DFT results

Task: estimate the PBEsol + Landauer transport result for the fcc Ir(111) / 4 atomic planes of W2N (fcc metal with ordered N in half of its octahedral holes)(001) / fcc Ir(111) junction (listed from the bottom up, matched at 15:5:15 surface cells, strained by up to 2.8%, each crystal's close-packed rows turned from the last one's by 4° then 4°, the two leads aligned) (remark: the same calculation in r2SCAN missed its lab check on sharp joins of pure metals; an idealized interface; a layer is distorted or partly rebuilt).
Answer: resistance–area product (RA) 2.80 fΩ m², average reflection probability R 84.5 % and G/A (Landauer) 0.3020 ×10¹⁵ S/m²

Q: What does ωB97M-V/C-PCM//B3LYP-D4 give for Si–Si bond scission by OH⁻ in water for the silicon model cluster Si(OH)3–SiH2OH (3 further explicit waters, etchant at 1 mol/L, associative path) (remark: this method missed its lab check)?
A: The Gibbs free energy change from the separated reactants to the product complex at 25 °C is -169.1 kJ/mol.

Task: estimate the RPBE result for interstitial O at the Σ3 (112)[1-10] symmetric tilt grain boundary in fluorite CoSi2 (one solute atom per 1.04 nm²) (remark: not checked against measurements; the fracture surfaces are metastable).
Answer: Rice-Wang change in cleavage work per impurity atom (negative when embrittling), impurity at its minimum-energy site on either cleaved surface -1.40 eV

Q: What does PBEsol+SOC + Landauer transport give for the N-terminated rock-salt TiN(111) / bcc W(110) junction (listed from the bottom up, matched at 9:10 surface cells, strained by up to 0.9%, close-packed rows parallel) (remark: the same calculation in r2SCAN missed its lab check on sharp joins of pure metals; an idealized interface)?
A: The resistance–area product (RA) is 1.59 fΩ m², the average reflected fraction of electrons incident from the lower TiN crystal is 71.3 %, the electron reflection coefficient R (mean), top W side incidence is 49.5 % and the G/A (Landauer) is 0.3795 ×10¹⁵ S/m².

Task: estimate the HSE06 result for As replacing O in ordered Hf0.5Zr0.5O2 in P21 (an ordered alloy, on the 2a site with 2 Zr + 1 Hf + 1 O neighbours at a mean 2.21 Å) (remark: a charge may not be stable; not checked against measurements).
Answer: photoluminescence linewidth at 300 K for recombination of a valence-band hole with the defect in charge state -1 0.60 eV

Q: What does optB88-vdW//rev-vdW-DF2 give for MoSi2-type Ti2Zn (remark: not checked against measurements)?
A: The enthalpy of formation at 298 K (harmonic approximation) is -0.163 eV atom⁻¹.

Q: What does rev-vdW-DF2//r2SCAN+rVV10 give for the reaction Hf(NMe2)4 → Hf(NMe2)3* + NMe2* (with further changes of bonds; Hf(NMe2)4 = tetrakis(dimethylamido)hafnium) on hydroxylated monoclinic HfO2(-111), with 2.3 terminal OH and 2.3 bridging OH per nm² (1.31 nm² cell) (remark: r2SCAN+rVV10 missed its lab check on barriers)?
A: The activation barrier from the adsorbed state is 0.73 eV and the transition-state level, with the zero of energy at the separated reactants is -1.67 eV.

Task: estimate the LDA result for lanthanum-doped wurtzite Al0.75Sc0.25N (16.7% of cation sites) (stress-free, one quasi-random Al28Sc12La8N48 cell) (remark: the same calculation in r2SCAN+rVV10 missed its lab check).
Answer: kt² 14.6 %

Q: What does PBE0-D3(BJ)/SMD//B3LYP-D4 with 12 explicit outer waters give for the dissociation of [Cr(H2O)6]²⁺ into [Cr(OH)(H2O)4]⁺, H2O and H⁺ in water (remark: the same calculation in ωB97M-V/SMD missed its lab check; the method's mean absolute error on like measurements is 2.2 log units)?
A: The acid dissociation exponent at 25 °C is 3.4.

Q: What does harmonic transition-state theory on r2SCAN+rVV10//rev-vdW-DF2 give for the reaction Al(N(CH3)2)2(EtCp)* → Al(N(CH3)2)2* + (EtCp)* on Al-terminated RuAl(100) (remark: the same calculation in rev-vdW-DF2 missed its lab check on barriers)?
A: The log10 k_fwd (s⁻¹) at 200 °C is 7.3, the log10 k_fwd (s⁻¹) at 300 °C is 8.5, the log10 k_fwd (s⁻¹) at 400 °C is 9.4, the log10 of the reverse rate constant in s⁻¹ at 300 °C, per site at unit coverages is 9.3 and the log10 of the reactive sticking probability at 300 °C is 0.0.

Q: What does LAK + Landauer transport give for the Σ53 (6-41)[11-2] symmetric tilt grain boundary in rock-salt TiN (remark: the same calculation in r2SCAN missed its lab check on pure metals' clean boundaries)?
A: The resistance–area product (RA) is 0.988 fΩ m², the average reflection probability R is 55.5 % and the G/A (Landauer) is 0.5613 ×10¹⁵ S/m².

Q: What does scalar-relativistic LDA give for an isolated pair of neutral Cl and V atoms (lowest electronic state found, spin-unrestricted) (remark: unlike r2SCAN's)?
A: The net number of unpaired electrons at 1.6 Å is 2.